formula, space group, case, method, remark, incompressibility [GPa], measured
Cl2 K1 P1 Pb2, No. 187, -, PBEsol, -, 35, -
D022 TiAl3, -, -, PBE, -, 106, "bulk modulus 105.6 GPa (tI8, polycrystal, average of single-crystal constants)"
beta-tin Ge, No. 141, -, SevenNet-l3i5 (machine-learned potential), -, 61, Ge (Fd-3m): bulk modulus 77 GPa (experimental reference value)
Pb3SeTe2, P-3m1, -, LDA, -, 53, -
CuZnAs, F-43m, -, PBEsol, -, 91, -
Cr1 Hf1 N3 Zr1, No. 156, -, MACE-MPA-0 (machine-learned potential), -, 231, -
LaSc5GaN7, Cm, -, PET-OMat-S+D3(BJ) (machine-learned potential), -, 172, -
cubic K2ReBr6, -, -, PBE, not the ground state, 11, -
stishovite (SiO2), -, -, r2SCAN+D3(BJ)-ATM, -, 316, "bulk modulus 316 GPa (stishovite (rutile structure), 298 K, adiabatic)"
In2GaN3, Imm2, -, PET-MAD-S 1.6 (machine-learned potential), -, 151, -
As2 Ga3 P1, No. 44, -, GFN1-xTB (tight binding), -, 60, -
O5 Sb1 Ta1, No. 38, -, SevenNet-0 (machine-learned potential), -, 181, -
Al1 Ga2 N5 Sc2, No. 12, -, MACE-MPA-0+D3(BJ) (machine-learned potential), -, 216, -
Ir2NiCu, I4/mmm, -, MACE-MPA-0 (machine-learned potential), -, 254, -
half-Heusler YPdSb, No. 216, -, PBEsol, -, 99, -
Ag1 Co1 Cu4, No. 6, -, SevenNet-l3i5 (machine-learned potential), -, 142, -
Ag3 Hg1, No. 221, -, PBE, -, 83, -
Hf3Nb2CN4, R-3m, -, PET-OMAD-S (machine-learned potential), -, 259, -
Au, -, -, r2SCAN, -, 156, "bulk modulus 167 GPa (fcc, commercial purity)"
TaIrSi2, Pmn21, -, PET-MAD-S 1.6 (machine-learned potential), -, 213, -
Al1 C1 W1 Zr1, No. 164, "ordering with P3m1 symmetry, 17% of pairs unlike", SevenNet-l3i5 (machine-learned potential), -, 105, -
As4 Ga5 Sb1, No. 119, -, GFN1-xTB (tight binding), -, 56, -
Co3 Ge2 Si1 Ti3, No. 189, -, PET-OMat-S (machine-learned potential), -, 168, -
As2 Ga2 In1 Sb1, No. 156, -, MACE-MPA-0 (machine-learned potential), -, 51, -